Compound; System; Functional; Remark; EA (bulk band edge, mean of both faces) [eV]
M-phase (P21/c) HfO₂ (010) film with 6 layers of metal ions and vacuum on both sides; clean slab; one-shot HSE06 on r²SCAN+rVV10 orbitals and geometries; "not checked against measurements; the k-mesh can miss a band edge"; 3.25